Calculated properties

Within HSE06 hybrid DFT, a (11-20)-oriented surface of AgCu4Al3 (No. 156) (4.1 Å thick film) is found to have a density of states within about 0.2 eV of the Fermi level of 0.341 states/eV per atom. Within DFT (PBEsol), a (111)-oriented surface of Co6BSn2 (No. 225) (17.2 Å thick film) is found to have a work function of 4.87 eV. Within r2SCAN meta-GGA, A15 Mo3Ir is found to have a density of states within about 0.4 eV of the Fermi level of 1.050 states/eV per atom. Within r2SCAN+rVV10, a (100)-oriented surface of Co3Si (No. 59) (4.0 Å thick film) is found to have a net moment of 1.26 μB per atom. Within HSE06 hybrid DFT, a (11-20)-oriented surface of In4GaAsSb4 (No. 160) (4.5 Å thick film) is found to have a calculated band gap of 1.68 eV. Within DD-r2SCANH, tungsten replacing scandium in ScRhZn4 (No. 216) (substituted fraction x = 1/4) is found to have a net spin moment of the cell of 3 μB and a largest spin moment on one atom of 1.774 μB. Within HISS, a (010)-oriented surface of Ti2CoNiSi2 (No. 26) (13.8 Å thick film) is found to have a density of states within about 0.2 eV of the Fermi level of 0.366 states/eV per atom. A neutral missing aluminum atom in CdAl2Te4 (No. 111) (supercell of 28 atoms) was studied in DFT-LDA, where its calculated widest gap near the Fermi level equals 0.508 eV and its calculated gap between filled and empty levels equals 0.000 eV. Within r2SCAN+rVV10, the (010) surface of Ni2GaS3 (Cc) (5.4 Å film) is found to have a density of states within about 0.2 eV of the Fermi level of 0.947 states/eV per atom. A neutral missing germanium atom (next to 4 Ge, 1 Nb, 1 Si and 4 W) in NbWGe2Si2 (No. 99) (vs. pure elements, 24 atoms/cell) was studied in MS-B86bl (remark: doubtful: it includes the strain energy of another functional's geometry), where its defect formation energy equals 2.62 eV. Hafnium replacing vanadium in Ti2V2GeSi (No. 99) (substituted fraction x = 1/8) was studied in r2SCAN meta-GGA, where its lattice constant a equals 3.582 Å, its lattice constant c equals 7.041 Å, its mean distance from the doped site to its 8 nearest neighbours equals 2.638 Å and its change in volume per atom equals 2.708 %. The (110) surface of FeCo2 (C2/m) (13.6 Å film) was studied in r2SCAN meta-GGA, where its calculated band gap equals 0.00 eV.